formula  symmetry  system  method  remark  work function [eV]
CoFeTe4  P2/m, #10  2D sheet, 1 layer  HSE06  -  5.21
AlCaF6 (001)  Fm-3m, #225  12.1 Å film  WC  doubtful  9.22
N4Nb2TiZr (11-20)  P3m1, #156  7.5 Å film  HSE06  -  3.74
Ru5W  -  thin (10-10)-oriented layer, about 8 Å thick ({11-20} on the underlying hexagonal axes), with Ir for the outermost Ru  PBEsol  -  4.98
Au4Cu5Zn  C2/m  (010) surface, 3.9 Å film  GAM  -  4.64
Ca2SrZn3 (101)  P4/mmm, #123  10.5 Å film  optB88-vdW  -  3.11
SnZr2 (100)  Pnma, #62  5.9 Å film  mTASK  -  3.20
GaSc2Sn3  -  thin (001)-oriented layer, about 8 Å thick (on the ordered crystal's own axes)  PBEsol  -  4.34
Sc2Se (10-11)  P63/mmc, #194  8.9 Å film  SOGGA  -  3.38
Sr5Ga2  C2/c  (001) surface, 8.1 Å film  r2SCAN+D3(BJ)  -  2.70
tungsten ditelluride (WTe2)  -  point defect Sb_Te in a sheet, 1 in 24  PBEsol  doubtful  4.84
Ag2Pt (10-11)  P-3m1, #164  9.2 Å film  HSE06  -  4.55
Ti2Co2Cu  P4/mbm  (100) surface, 10.0 Å film  HISS  -  3.80
IrMgRuTa (110)  F-43m, #216  11.0 Å film  HLE16  -  4.69
AgAuCa6 (100)  I4/mmm, #139  13.0 Å film  optB88-vdW  -  2.94
Ge2Mn2Y (100)  I4/mmm, #139  7.8 Å film  r2SCAN  doubtful  4.32
CoSSe  P3m1, #156  2D sheet, 1 layer  LDA  doubtful  5.40
Nb2Ni6Ta5 (10-11)  R-3m, #166  12.5 Å film  r2SCAN  -  4.30
YNi4Sn6  I-42m  (100) surface, 10.1 Å film  r2SCAN  -  4.37
Ni2Sn3  -  thin (0001)-oriented layer, about 12 Å thick  HSE06  doubtful  3.91
TiMnSb  P63/mmc  (11-20) surface, 6.7 Å film  PBEsol  doubtful  4.20
CuNb2Se6  -  S substituting for Se (site 2 of 3) in a sheet, 1 in 18  r2SCAN+rVV10  doubtful  5.26
Ni3Te2Se4  C2/m  (010) surface, 5.5 Å film  HSE03  -  5.02
Co3Ni2Pt  -  thin (100)-oriented layer, about 11 Å thick (on the ordered crystal's own axes), with Cu for the outermost Ni  PBEsol  -  4.53
Co3Pd  -  (0001) film, about 8 Å thick, with Cu for the outermost Pd  LDA  -  5.10
C2N2NbTa3 (11-20)  P-6m2, #187  4.5 Å film  HSE03  -  4.07
Ag8Ge  -  (100) film, about 9 Å thick  HSE06  -  4.17
IrPdRu (11-20)  P3m1, #156  8.1 Å film  HSE06  -  4.62
Mg2PdSc (110)  F-43m, #216  4.7 Å film  HSE06  -  3.70
Au2Bi2Sn (010)  P21/m, #11  6.5 Å film  r2SCAN+SOC  -  4.18
AgMg2Y  -  thin (110)-oriented layer, about 7 Å thick, with Hg for the outermost Mg  PBEsol  -  3.64
Pt2Ta  -  thin (001)-oriented layer, about 10 Å thick, with Ag for the outermost Pt  WC  -  4.80